{"compound": "the gas-phase reaction Sn(tBu)Cl3 → SnCl3 + tBu", "method": "PBE0-D3(BJ)", "Sn-C distance to the leaving ligand in the reactant [Å]": 2.167, "total Wiberg-Mayer bond order to the leaving ligand": 0.77, "relaxed force constant of the bond that breaks [N/m]": 176, "Bader charge on the leaving ligand in the reactant [e]": -0.15, "electronic dissociation energy to unrelaxed fragments [kJ/mol]": 276}
{"compound": "gas-phase reaction SnMeF3 → SnF3 + Me", "method": "PBE0-D3(BJ)", "Sn-C distance to the leaving ligand in the reactant [Å]": 2.104, "total Wiberg-Mayer bond order to the leaving ligand": 0.89, "relaxed force constant of the bond that breaks [N/m]": 232, "Bader charge on the leaving ligand in the reactant [e]": -0.21, "electronic dissociation energy to unrelaxed fragments [kJ/mol]": 331}